First-principles data

At the revPBE level, the theta-aluminium oxide (100) surface (film thickness 17.4 Å) shows an ionization energy of 6.70 eV.